First-principles data

r2SCAN meta-GGA run on Ta3SiN4 (Pm-3m), (211) surface, half a plane of Ta2N2 termination above TaSiN2 finished: scalar surface stress ½ Tr f (positive if tensile) = 4.1 N/m
r2SCAN meta-GGA run on WMnB (Pnma), (210) surface, B termination above W finished: scalar surface stress ½ Tr f (positive if tensile) = 1.8 N/m
r2SCAN meta-GGA run on La2IrIn8 (P4/mmm), (113) surface, 2 In termination above LaIn finished: scalar surface stress ½ Tr f (positive if tensile) = 0.9 N/m
r2SCAN meta-GGA run on Sr3Ni4Ge4 (Immm), (100) surface, Sr3Ni4Ge4 termination above Sr3Ni4Ge4 finished: scalar surface stress ½ Tr f (positive if tensile) = 0.8 N/m
r2SCAN meta-GGA run on Ba4BiO6 (R-3c), (11-20) surface, ending in half a plane of Ba2Bi2 over 2 O finished: scalar surface stress ½ Tr f (positive if tensile) = 1.6 N/m
r2SCAN meta-GGA run on Ag6CoF12 (R-3), (10-11) surface, 2 F termination above Ag finished: scalar surface stress ½ Tr f (positive if tensile) = -0.4 N/m
r2SCAN meta-GGA run on ordered Ta0.5Nb0.5C (R-3m), (10-11) surface, half a plane of Nb termination above C finished: scalar surface stress ½ Tr f (positive if tensile) = 0.7 N/m
r²SCAN+rVV10 run on Ba2MgAs2 (Cmc2_1), (010) surface, Ba termination above As finished: scalar surface stress ½ Tr f (positive if tensile) = -0.4 N/m
r2SCAN meta-GGA run on Hf3Nb2Ga3 (P6_3/mcm), (0001) surface, half a plane of Nb termination above Hf3Ga3 finished: scalar surface stress ½ Tr f (positive if tensile) = 1.0 N/m
r2SCAN meta-GGA run on double perovskite strontium iron molybdate (I4/m), (100) surface, half a plane of O termination above half a plane of O and Sr2FeMoO2 finished: scalar surface stress ½ Tr f (positive if tensile) = 0.4 N/m
r²SCAN+rVV10 run on Hg2ZnSe3 (Cc), (010) surface, Se termination above HgZnSe finished: scalar surface stress ½ Tr f (positive if tensile) = 0.5 N/m
r2SCAN meta-GGA run on Ba2EuReO6 (Fm-3m), (100) surface, half a plane of Ba termination above O finished: scalar surface stress ½ Tr f (positive if tensile) = -1.2 N/m
r2SCAN meta-GGA run on ordered Sc4.5Al1.5N (P-3m1), (10-10) surface, half a plane of ScAl termination above 2 Sc finished: scalar surface stress ½ Tr f (positive if tensile) = 1.0 N/m
r2SCAN meta-GGA run on La2PdGa10 (I4/mmm), (101) surface, ending in Ga over Ga, Ga, Ga and La finished: scalar surface stress ½ Tr f (positive if tensile) = 2.0 N/m
r2SCAN meta-GGA run on Ho2Cu2In (P4/mbm), (201) surface, Cu termination above Ho finished: scalar surface stress ½ Tr f (positive if tensile) = 0.8 N/m
r2SCAN meta-GGA run on MgAlSi (Pnma), (001) surface, Mg termination above Si finished: scalar surface stress ½ Tr f (positive if tensile) = 0.3 N/m